formula	functional	remark	hopping rate per path in the easiest direction at 400 °C [s⁻¹]
lone Au ad-atom on Rh(111)	transition-state theory on PBEsol	the same calculation in r2SCAN+rVV10 missed its lab check on barriers; only a scale, as the barrier is under 3 kT	1.1e+11